{"compound": "RuIr3Ga4", "space_group": "Pmmm", "method": "r2SCAN meta-GGA", "ε″ (interband, 0.5 eV)": 20, "ε″ (interband, 0.75 eV)": 16, "ε″ (interband, 1 eV)": 13, "ε″ (interband, 1.25 eV)": 13, "ε″ (interband, 1.5 eV)": 16, "ε″ (interband, 2 eV)": 15}
{"compound": "NaLa4Se5", "space_group": "I4/m", "method": "r²SCAN+rVV10", "ε″ (interband, 0.5 eV)": 16, "ε″ (interband, 0.75 eV)": 18, "ε″ (interband, 1 eV)": 5.5, "ε″ (interband, 1.25 eV)": 2.4, "ε″ (interband, 1.5 eV)": 1.6, "ε″ (interband, 2 eV)": 2.1}
{"compound": "W3Al", "space_group": "Pm-3n", "method": "r2SCAN meta-GGA", "ε″ (interband, 3 eV)": 22, "ε″ (interband, 5 eV)": 15}
{"compound": "BaAg2ZnAl", "space_group": "Imm2", "method": "r2SCAN meta-GGA", "ε″ (interband, 0.5 eV)": 47, "ε″ (interband, 0.75 eV)": 39, "ε″ (interband, 1 eV)": 36, "ε″ (interband, 1.25 eV)": 33, "ε″ (interband, 1.5 eV)": 29, "ε″ (interband, 2 eV)": 12}
{"compound": "Ba2Au3Ga4Sn", "space_group": "P-4m2", "method": "r2SCAN meta-GGA", "ε″ (interband, 3 eV)": 12, "ε″ (interband, 5 eV)": 5.8}
{"compound": "DyCuSn", "space_group": "P63/mmc", "method": "r2SCAN meta-GGA", "ε″ (interband, 0.5 eV)": 11, "ε″ (interband, 0.75 eV)": 25, "ε″ (interband, 1 eV)": 49, "ε″ (interband, 1.25 eV)": 26, "ε″ (interband, 1.5 eV)": 23, "ε″ (interband, 2 eV)": 14}
{"compound": "Sr4IrAu", "space_group": "P4/mmm", "method": "r2SCAN meta-GGA", "ε″ (interband, 3 eV)": 4.1, "ε″ (interband, 5 eV)": 4.2}
{"compound": "WRh5", "space_group": "Cmmm", "method": "r2SCAN meta-GGA", "ε″ (interband, 3 eV)": 26, "ε″ (interband, 5 eV)": 6.7}
{"compound": "Ca4Rh7Bi6", "space_group": "Im-3m", "method": "r2SCAN meta-GGA", "ε″ (interband, 0.5 eV)": 93, "ε″ (interband, 0.75 eV)": 40, "ε″ (interband, 1 eV)": 35, "ε″ (interband, 1.25 eV)": 25, "ε″ (interband, 1.5 eV)": 27, "ε″ (interband, 2 eV)": 18}
{"compound": "SrZn3Al2", "space_group": "P6/mmm", "method": "r2SCAN meta-GGA", "ε″ (interband, 0.5 eV)": 35, "ε″ (interband, 0.75 eV)": 46, "ε″ (interband, 1 eV)": 55, "ε″ (interband, 1.25 eV)": 46, "ε″ (interband, 1.5 eV)": 35, "ε″ (interband, 2 eV)": 26}
{"compound": "Cu3Au2Ge", "space_group": "Cmmm", "method": "r2SCAN meta-GGA", "ε″ (interband, 0.5 eV)": 134, "ε″ (interband, 0.75 eV)": 84, "ε″ (interband, 1 eV)": 45, "ε″ (interband, 1.25 eV)": 22, "ε″ (interband, 1.5 eV)": 16, "ε″ (interband, 2 eV)": 14}
{"compound": "Ru4CuGa5", "space_group": "P4/mmm", "method": "r2SCAN meta-GGA", "ε″ (interband, 3 eV)": 13, "ε″ (interband, 5 eV)": 8.2}
{"compound": "Pd5AlSn", "space_group": "P4/mmm", "method": "r2SCAN meta-GGA", "ε″ (interband, 0.5 eV)": 21, "ε″ (interband, 0.75 eV)": 17, "ε″ (interband, 1 eV)": 25, "ε″ (interband, 1.25 eV)": 41, "ε″ (interband, 1.5 eV)": 35, "ε″ (interband, 2 eV)": 25}
{"compound": "Ga6AlSn", "space_group": "P4/mmm", "method": "r2SCAN meta-GGA", "ε″ (interband, 0.5 eV)": 193, "ε″ (interband, 0.75 eV)": 87, "ε″ (interband, 1 eV)": 64, "ε″ (interband, 1.25 eV)": 77, "ε″ (interband, 1.5 eV)": 57, "ε″ (interband, 2 eV)": 22}
{"compound": "SrMgPdCu", "space_group": "R3m", "method": "r2SCAN meta-GGA", "ε″ (interband, 0.5 eV)": 61, "ε″ (interband, 0.75 eV)": 62, "ε″ (interband, 1 eV)": 26, "ε″ (interband, 1.25 eV)": 13, "ε″ (interband, 1.5 eV)": 7.5, "ε″ (interband, 2 eV)": 4.8}
{"compound": "Sc5SnBi4", "space_group": "I4/m", "method": "r²SCAN+rVV10", "ε″ (interband, 3 eV)": 15, "ε″ (interband, 5 eV)": 8.1}